rhombohedral perovskite CsGeI3 by DFT-r2SCAN -> density ρ 4.36 g/cm³, E_compound − E_competing phases -16 meV/atom, crystal binding energy relative to isolated atoms 2.59 eV atom⁻¹
cubic AcTe (Fm-3m, No. 225) by DFT-PBEsol -> density ρ 8.19 g/cm³, Fermi-level density of states 0.63 per eV per atom
CaZnAl (Imma) by DFT-r2SCAN -> density ρ 3.62 g/cm³, E_compound − E_competing phases 15 meV/atom, crystal binding energy relative to isolated atoms 2.71 eV atom⁻¹, Fermi-level density of states 0.39 per eV per atom
rhombohedral CsNaAc2O4 (R3m, No. 160) by DFT-r2SCAN -> density ρ 6.62 g/cm³, E_compound − E_competing phases 42 meV/atom, crystal binding energy relative to isolated atoms 5.25 eV atom⁻¹
orthorhombic Ga4P3SCl (Pca21, No. 29) by r2SCAN+D4 -> density ρ 3.74 g/cm³, E_compound − E_competing phases 11 meV/atom
TlNi2S3 (P-3m1) by r2SCAN+rVV10 -> density ρ 6.25 g/cm³, E_compound − E_competing phases -8 meV/atom, crystal binding energy relative to isolated atoms 4.06 eV atom⁻¹
hexagonal ThPdIn (P-62m, No. 189) by r2SCAN+rVV10 -> density ρ 10.91 g/cm³, E_compound − E_competing phases -65 meV/atom, crystal binding energy relative to isolated atoms 5.29 eV atom⁻¹, Fermi-level density of states 0.49 per eV per atom
tetragonal Zr2Rh (I4/mcm, No. 140) by r2SCAN+rVV10 -> density ρ 8.02 g/cm³, E_compound − E_competing phases 10 meV/atom, crystal binding energy relative to isolated atoms 6.47 eV atom⁻¹, Fermi-level density of states 1.37 per eV per atom
hexagonal YRh6Si3B (P-6m2, No. 187) by DFT-PBEsol -> density ρ 8.92 g/cm³, Fermi-level density of states 0.40 per eV per atom
K2SnO3 (Cmc21) by DFT-r2SCAN -> density ρ 3.87 g/cm³, E_compound − E_competing phases -20 meV/atom, crystal binding energy relative to isolated atoms 4.03 eV atom⁻¹ [measured: K2SnO3 (Pnma): density = 3.83 g/cm³ (X-ray density, X-ray diffraction)]
monoclinic YNb3S6 (Cm, No. 8) by DFT-r2SCAN -> density ρ 4.64 g/cm³, E_compound − E_competing phases -33 meV/atom, crystal binding energy relative to isolated atoms 5.76 eV atom⁻¹
cubic IrAsTe (P213, No. 198) by DFT-r2SCAN -> density ρ 10.98 g/cm³, E_compound − E_competing phases -52 meV/atom, crystal binding energy relative to isolated atoms 4.59 eV atom⁻¹ [measured: IrAsTe (pyrite type, Pa-3): density = 11.19 g/cm³ (298 K, X-ray density)]
hexagonal NaPd2 (P63/mmc, No. 194) by DFT-r2SCAN -> density ρ 7.33 g/cm³, E_compound − E_competing phases 33 meV/atom, crystal binding energy relative to isolated atoms 3.23 eV atom⁻¹, Fermi-level density of states 0.76 per eV per atom
rhombohedral CsSbTe2 (R3m, No. 160) by r2SCAN+rVV10 -> density ρ 5.45 g/cm³, E_compound − E_competing phases 25 meV/atom, crystal binding energy relative to isolated atoms 2.76 eV atom⁻¹
2H-LiNbSe2 by DFT-r2SCAN -> density ρ 5.84 g/cm³, E_compound − E_competing phases 38 meV/atom, crystal binding energy relative to isolated atoms 4.47 eV atom⁻¹
cubic Sc3AlO (Pm-3m, No. 221) by r2SCAN+rVV10 -> density ρ 3.56 g/cm³, E_compound − E_competing phases -43 meV/atom, crystal binding energy relative to isolated atoms 5.44 eV atom⁻¹, Fermi-level density of states 0.63 per eV per atom
rhombohedral LaCd2SbO6 (R-3, No. 148) by DFT-r2SCAN -> density ρ 6.52 g/cm³, E_compound − E_competing phases 55 meV/atom, crystal binding energy relative to isolated atoms 4.60 eV atom⁻¹
orthorhombic MoO3 (Ama2, No. 40) by DFT-r2SCAN -> density ρ 4.58 g/cm³, crystal binding energy relative to isolated atoms 5.55 eV atom⁻¹ [measured: MoO3 (orthorhombic, Pnma): cohesive energy = 2136 kJ/mol (atomization energy at 0 K); MoO3 (rhombic, Pnma): density = 4.7 g/cm³]
tetragonal Ni2Po2Cl (I4/mmm, No. 139) by DFT-r2SCAN -> density ρ 8.62 g/cm³, E_compound − E_competing phases 183 meV/atom, crystal binding energy relative to isolated atoms 3.18 eV atom⁻¹, Fermi-level density of states 0.82 per eV per atom
rhombohedral AuScTe (R-3m, No. 166) by DFT-r2SCAN -> density ρ 7.23 g/cm³, E_compound − E_competing phases 231 meV/atom, crystal binding energy relative to isolated atoms 4.12 eV atom⁻¹, Fermi-level density of states 0.31 per eV per atom
hexagonal LiCoO2 (P63mc, No. 186), no spin by r2SCAN+U -> density ρ 4.72 g/cm³ [measured: LiCoO2 (α-NaFeO2 type, R-3m): density = 5.1 g/cm³ (theoretical (X-ray) density)]
tetragonal LaCuGa4Ge2 (P4/mmm, No. 123) by DFT-PBEsol -> density ρ 6.95 g/cm³, Fermi-level density of states 0.36 per eV per atom
Dion–Jacobson KSr2Nb3O10 by DFT-r2SCAN -> density ρ 4.68 g/cm³, E_compound − E_competing phases 5 meV/atom, crystal binding energy relative to isolated atoms 6.32 eV atom⁻¹
Pt2Ga7Si (P-4m2) by DFT-r2SCAN -> density ρ 8.54 g/cm³, crystal binding energy relative to isolated atoms 3.86 eV atom⁻¹, Fermi-level density of states 0.355 per eV per atom
PdTeS (Pca21) by DFT-PBEsol -> density ρ 6.92 g/cm³, Fermi-level density of states 0.30 per eV per atom
tetragonal Mn3GaH (P4mm, No. 99) by DFT-r2SCAN -> density ρ 6.97 g/cm³, E_compound − E_competing phases -38 meV/atom, crystal binding energy relative to isolated atoms 3.14 eV atom⁻¹, Fermi-level density of states 0.46 per eV per atom
rhombohedral SbC2H2I3 (R-3m, No. 166) by r2SCAN+D4 -> density ρ 4.05 g/cm³, E_compound − E_competing phases 475 meV/atom, Fermi-level density of states 0.00 per eV per atom
BeP2O6 (Cc) by r2SCAN+rVV10 -> density ρ 2.10 g/cm³, crystal binding energy relative to isolated atoms 5.62 eV atom⁻¹
tetragonal Ba2TmTaO6 (I4/m, No. 87) by DFT-r2SCAN -> density ρ 8.08 g/cm³
tetragonal Ta4AlC5 (I4/m, No. 87) by DFT-PBE -> density ρ 12.32 g/cm³, E_compound − E_competing phases 59 meV/atom, crystal binding energy relative to isolated atoms 7.96 eV atom⁻¹, Fermi-level density of states 0.22 per eV per atom
antiperovskite Na3OBr by r2SCAN+rVV10 -> density ρ 2.98 g/cm³, E_compound − E_competing phases -7 meV/atom, crystal binding energy relative to isolated atoms 3.12 eV atom⁻¹
orthorhombic ThHf (Pnma, No. 62) by DFT-r2SCAN -> density ρ 12.48 g/cm³, E_compound − E_competing phases 136 meV/atom, crystal binding energy relative to isolated atoms 6.02 eV atom⁻¹, Fermi-level density of states 0.76 per eV per atom